DFT results

## 4H-Ge (space group P6₃/mmc, No. 194), +3.38% shear strain between [1-100] and [0001]
PET-OMat-S (machine-learned potential) results
lowest q = 0 optical phonon frequency ν_opt (minus sign if imaginary): 48.18 cm^-1

## GeC5 (space group P3m1), +2.4% biaxial strain in the (0001) plane
DFT (PBEsol) results
lowest q = 0 optical phonon frequency ν_opt (minus sign if imaginary): 221.8 cm^-1
one-third of the trace of the high-frequency dielectric tensor: 7.412
polarization-averaged long-wavelength refractive index: 2.723
linear birefringence (e-ray index minus o-ray index): -0.045

## Co1 Fe2 In1 (space group P4/mmm, No. 123)
PET-OMat-S (machine-learned potential) results
lowest q = 0 optical phonon frequency ν_opt (minus sign if imaginary): 76.31 cm^-1

## B1 Ga1 N1 P1 (space group P3m1, No. 156), at 5 GPa
MACE-MPA-0 (machine-learned potential) results
lowest q = 0 optical phonon frequency ν_opt (minus sign if imaginary): 123.1 cm^-1

## F1 Hg1 Mg1 N1 (space group P3m1, No. 156)
SevenNet-0 (machine-learned potential) results
lowest q = 0 optical phonon frequency ν_opt (minus sign if imaginary): -63.11 cm^-1

## ordered Ga₀.₇₅Al₀.₂₅As (space group I4̄2m, No. 121), +2% uniaxial strain along [100]
GFN1-xTB (tight binding) results
lowest q = 0 optical phonon frequency ν_opt (minus sign if imaginary): 59.77 cm^-1

## O2 Sn1 (space group I4₁/amd, No. 141), on the lattice of TiO2
DFT (PBEsol) results
lowest q = 0 optical phonon frequency ν_opt (minus sign if imaginary): 87.29 cm^-1
one-third of the trace of the high-frequency dielectric tensor: 3.560
measured: unstrained O2 Sn1 (rutile, P42/mnm): electronic permittivity = 4 (directional average)

## Mg2 O3 Zn1 (space group Immm, No. 71)
DFT (PBEsol) results
lowest q = 0 optical phonon frequency ν_opt (minus sign if imaginary): 159.4 cm^-1
one-third of the trace of the high-frequency dielectric tensor: 3.790